DFT results

Al5P4As in R3m, Ge substituting for Al (site 2 of 5), 6.67% Ge by HSE06 (remark: doubtful) → total spin magnetic moment of the cell 1 μ_B
SnS2, neutral sulfur vacancy (V_S) in a sheet, 36-atom cell, Sn-rich by PBEsol (remark: doubtful: it includes the strain energy of another functional's geometry) → defect formation energy 1.12 eV
TaNb2CN2 in Imm2, no. 44, (010) facet, 6.6 Å film by PBE → electronic density of states near the Fermi level (within about 0.2 eV) 0.563 states/eV per atom
TaNbAsP in Imm2 by PBEsol → E_f -0.88 eV atom⁻¹